DFT results

Within PET-OMat-S (machine-learned potential), the V4Fe5Ga (110) surface (P4/mmm) (8.0 Å film) is found to have a γ_surf of 2.19 J/m^2.
The (10-11) surface of Ca4Pt3 (R-3m) (12.4 Å film) was studied in r2SCAN, where its γ_surf equals 0.90 J/m^2.
Within HSE06, the CeRuSn (001) surface (C2/m) (4.8 Å film) (remark: doubtful: it includes the strain energy of another functional's geometry) is found to have a γ_surf of 1.10 J/m^2.
the Ru2RhNi2Al5 (110) surface (P4mm) (6.3 Å film) was studied in vdW-DF-C09 (remark: doubtful: it includes the strain energy of another functional's geometry), where its γ_surf equals 2.44 J/m^2.
Within HISS, the (11-20) surface of Ca2SnTe3 (P-3m1) (13.4 Å film) (remark: doubtful: it includes the strain energy of another functional's geometry) is found to have a γ_surf of 0.48 J/m^2.
Within SevenNet-l3i5 (machine-learned potential), the MnPt4Ni5 (101) surface (P4/m) (9.2 Å film) is found to have a γ_surf of 2.24 J/m^2.
the CoCuInBi (110) surface (Pmc2_1) (16.1 Å film) was studied in r2SCAN (remark: doubtful: it includes the strain energy of another functional's geometry), where its γ_surf equals 0.35 J/m^2.
the Mg2Pd4In3 (11-20) surface (P-3m1) (4.5 Å film) was studied in r2SCAN, where its γ_surf equals 0.93 J/m^2.
Within PBEsol, the Ti5VIr6 (001) surface (Immm) (18.2 Å film) is found to have a γ_surf of 2.82 J/m^2.
Within PBEsol, the Mg2TiAu3 (101) surface (P4/mmm) (12.1 Å film) is found to have a γ_surf of 1.42 J/m^2.
Within AM05, the NiAgF2 (11-20) surface (R-3m) (4.4 Å film) (remark: doubtful: it includes the strain energy of another functional's geometry) is found to have a γ_surf of 0.67 J/m^2.
the TiCoSi4 (11-20) surface (R-3m) (7.2 Å film) was studied in HSEsol (remark: doubtful: it includes the strain energy of another functional's geometry), where its γ_surf equals 2.09 J/m^2.